Calculated properties

Calculations on the decomposition of surface-bound CH₃NH to surface-bound CH₃ and NH on aluminum-terminated RuAl(100) with rev-vdW-DF2 (remark: not checked against measurements) yield a ΔE_rxn (species adsorbed separately) of 0.02 eV.
Calculations on the reaction [C2H3O2]* + MoO2Cl2 → Cl* + [C2H3O2]MoO2Cl at a full inhibitor layer of acetic acid (bound by AcOH + NH2* → C2H3O2* + NH3; 4.3 per nm²) on non-crystalline Si₃N₄ with 4.3 surface NH₂ and 4.3 surface NH per square nanometer (A = 1.16 nm² per cell) with optB88-vdW//r²SCAN+rVV10 (remark: not checked against measurements; its edge-sharing tetrahedra may be unusually reactive; one patch of a glass that a learned potential made; the slab has a lower form) yield a reaction energy from the separated reactants to the separated products of 0.47 eV.
With r²SCAN on r²SCAN+rVV10 geometries, we obtain for the reaction Si-N + H2O → Si-OH + H-N of one molecule with one Si-N bond in hydrogenated amorphous silicon carbonitride (SiCN:H) with 39% H (modelled as Si36N22C28H54) (at one 1.79 Å bond picked for a low product, with the attacked Si bonded to 4 N, and the leaving N to 3 Si at angles of 112° and 127° to the bond) (remark: the same calculation in r2SCAN+rVV10 missed its lab check on reaction energies; the glass is a bond-switching model) a reaction energy relative to the gas-phase molecule and the pristine glass (negative = exothermic) of -1.59 eV.
With r²SCAN+rVV10//rev-vdW-DF2, we obtain for bond cleavage in MoO₂(NH)Br* yielding MoO₂(NH)* and Br* on the Mo/N-terminated (001) facet of β-phase Mo₂N (remark: this method puts whole depositions too far uphill; the program warned about an electronic state) a ΔE_rxn (species adsorbed separately) of 0.01 eV.
With r²SCAN+rVV10//rev-vdW-DF2, we obtain for the reaction Hf(cyclo[CCHCHCHCH])* → Hf* + cyclo[CCHCHCHCH]* on Si-terminated HfSi(210) (axes b < c < a) (remark: this method puts whole depositions too far uphill) a ΔE_rxn (species adsorbed separately) of 1.46 eV.
With r²SCAN+rVV10//rev-vdW-DF2, we obtain for the step in which adsorbed CH₃C and adsorbed O react to give adsorbed CH₂C and adsorbed OH on Ru(101̄1) (remark: not checked against measurements) a ΔE_rxn (species adsorbed separately) of 0.58 eV.
With r²SCAN+rVV10//rev-vdW-DF2, we obtain for dissociation of adsorbed SiCl₂I into SiCl₂* and I* on Si-terminated NbSi₂(101̄2) (remark: not checked against measurements) a ΔE_rxn (species adsorbed separately) of -0.54 eV.
Calculations on the etch step (*Ge)2(*SiH)GeH + H2O2(g) → (*Ge)2GeH(OH) + *SiH(OH) (H2O2 breaking the Ge-Si dimer bond) on Si₀.₅Ge₀.₅(100)-(2×1) with its dimer atoms each bearing one H (surface area of 1.22 nm² per cell) with RPBE//r²SCAN+rVV10 (remark: not checked against measurements; one random arrangement of the alloy) yield a ΔE_rxn (separated reactants → product) of -3.85 eV.
With RPBE//rev-vdW-DF2, we obtain for the reaction N2H4* → NH2NH* + H* on Mo(110) precovered with 8.9 Cl per nm² (1.12 nm² cell) (remark: not checked against measurements; the layer rearranges into a higher form than its reference, and a lower one may exist) a ΔE_rxn (species adsorbed separately) of -0.21 eV.
Calculations on the reaction Ti(cyclo[CCHCHCHCH])(N(CH3)2)3* → Ti(N(CH3)2)3* + cyclo[CCHCHCHCH]* on Al-terminated Al3Ti(110) with rev-vdW-DF2 (remark: this method puts whole depositions too far uphill) yield a ΔE_rxn (species adsorbed separately) of -0.43 eV.
With rev-vdW-DF2//r²SCAN+rVV10, we obtain for the reaction [C6H5N]H* + MoO2Cl2 → [C6H5N]MoO2Cl* + HCl at a full inhibitor layer of aniline (bound by aniline + OH* → C6H6N* + H2O; 2.3 per nm²), less one molecule per cell, on hydroxylated m-ZrO₂(1̄11) with 4.5 × 10¹⁴ bridging OH/cm² (A = 1.33 nm² per cell) (remark: not checked against measurements) a reaction energy from the separated reactants to the separated products of -1.47 eV.
Calculations on the splitting of an adsorbed C₂H₄ molecule into 2 CH₂ adspecies on Co/Si-terminated CoSi(100) with r²SCAN+rVV10//rev-vdW-DF2 (remark: not checked against measurements; the slab's lower magnetic state isn't used) yield a ΔE_rxn (species adsorbed separately) of 0.63 eV.
With HSE06-D3(BJ)//r²SCAN+rVV10, we obtain for the reaction GeH2* → GeH* + H* (decomposition of an adsorbed fragment; the group's H moves to a surface Si atom that is two bonds from its site) bridging the two atoms of one dimer (Si and Si) on otherwise unpassivated Si(001)-(2×1) (A = 2.36 nm² per surface cell) (remark: not checked against measurements; the path was followed in a higher electronic state) an energy change of the reaction of -0.27 eV.
Calculations on the reaction Si-CH3 + H2O → Si-OH + CH4 of one molecule with one Si-CH3 bond in low-k organosilicate glass (SiCOH) with a 2:3 CH3:Si ratio (Si₂₇C₁₈O₄₅H₅₄ supercell) (scission of a representative 1.83 Å bond, with 3 O and 1 C around the attacked silicon and 3 H and 1 Si around the leaving carbon, whose other bonds lie 108°, 111° and 113° from it) with rev-vdW-DF2 on r²SCAN+rVV10 geometries (remark: the same calculation in r2SCAN+rVV10 missed its lab check on reaction energies; the glass is a bond-switching model) yield an E(reacted glass) + E(gas-phase by-product) − E(pristine glass) − E(gas-phase reactant) of -1.20 eV.
With optB88-vdW//rev-vdW-DF2, we obtain for C–F bond cleavage in chemisorbed CF, leaving C and F adatoms on Co(0001) (remark: not checked against measurements) a ΔE_rxn (species adsorbed separately) of -0.25 eV.
Calculations on CH₂CHCHCHCHCH(ads) → CH₂CHCHCCHCH(ads) + H(ads) on the Cu(111) surface with rev-vdW-DF2 (remark: not checked against measurements) yield a ΔE_rxn (species adsorbed separately) of 0.50 eV.